Formula	Space group	System	Functional	Remark	Result
BNaO2	I-42d, #122	-	DFT-PBEsol	without LO-TO splitting	top zone-centre optical mode 961 cm⁻¹
AlFe4Ge3	Im-3m, #229	-	PBEsol+SOC	-	calculated bandgap 0.00 eV
AlAs2Ga3P2	R3m, #160	(11-20) biaxial strain, ε = +1%	r²SCAN+D3(BJ)-ATM	-	strain energy 2.379 meV/atom; average in-plane stress (σ_xx + σ_yy)/2 (tensile > 0) 1.768 GPa
Al2InLi3S6	I-4, #82	-	DFT-PBEsol	-	lowest zone-center optical phonon frequency (negative if imaginary) 58.03 cm⁻¹; average high-frequency dielectric constant 4.663; mean long-wavelength refractive index 2.159; double refraction (n_e − n_o) 0.053